First-principles data

Compound, System, Theory, Substitution energy E_sub [eV]
SnZnS2, "In atom occupying a Zn lattice site in a sheet, 1 out of 8", DFT-PBEsol, 1.04